compound, space group, case, theory, remark, result
orthorhombic thallium trifluoride(010) slab, Pnma, thickness t = 3.5 Å, DFT (PBEsol), -, surface energy 0.2 J/m²
triclinic Zn4In4GaGe3, P1, -, SevenNet-l3i5 (machine-learned potential), doubtful: it relaxed to a cell whose proportions differ from the given one's by over 8%, shear modulus (Hill average) 7.61 GPa; Young's modulus (Hill average) 21.64 GPa; highest zone-centre vibration of the computed cell 175.8 cm⁻¹; energy of mixing from ZnInGa and ZnInGe in the C2/m structure 0.942 meV/atom; Poisson's ratio (Hill average) 0.421; longitudinal speed of sound in a polycrystal 2.896 km/s
monoclinic NaCu3ZrTeSeS2, Cm, -, DFT (r2SCAN), doubtful: the cell and its end members may not have kept one structure, energy of mixing from NaCu3ZrSe2S2 and NaCu3ZrTe2S2 in the Cmm2 structure -7.577 meV/atom
Pb2SeTe, C2/m, "(010) surface, 17.8 Å film", r2SCAN+rVV10, -, electron affinity 3.9 eV